Calculated properties

beta-Ga$_2$O$_3$, Al$_\text{Ga}$–Fe$_\text{Ga}$, charge +1, spin 2, on the Ga site with 6 O at a mean 2.00 Å and the Ga site with 6 O at a mean 2.00 Å, about C1 symmetry, nucleus: O with 1 Fe at 1.89 Å and 3 Ga at 1.91 to 2.18 Å, 1.89 Å from the atom with the most spin by HSE06 hybrid DFT (remark: the ground state is unsure) => ¹⁷O principal hyperfine coupling constant (smallest in magnitude) 3.42 MHz, intermediate-magnitude principal value of the ¹⁷O hyperfine tensor -7.03 MHz, largest-magnitude principal value of the ¹⁷O hyperfine tensor -7.92 MHz, core-polarization contribution to the ¹⁷O isotropic hyperfine coupling constant -1.98 MHz